Computed values

Ti4CrC4 [I4/m] | optB88-vdW+SOC | calculated bandgap 0.0 eV